Simulation summary

BEEF-vdW run on LiSc2BiO6 [R3], -1.5% biaxial strain in the (0001) plane finished: volume = 12.2 Å³/atom
r2SCAN+D3(BJ) run on In₅SbTe₉ [P31m, trigonal] finished: calculated band gap = 0.00 eV
PET-OMat-S (machine-learned potential) run on Cd₄Pd₆SnPb [C2/m, monoclinic] finished: lowest optical phonon at the zone centre (negative if imaginary) = 43.44 cm⁻¹
DFT-LDA run on Ti₂CoMg [F-43m, cubic], at the lattice parameters of Mn₂CoMg finished: density of states within about 0.2 eV of the Fermi level = 1.590 states/eV per atom, mean Fermi velocity = 1.650 10⁵ m/s, largest spin moment on one atom = 0.000 μB, spin polarisation near the Fermi level = 47.38 %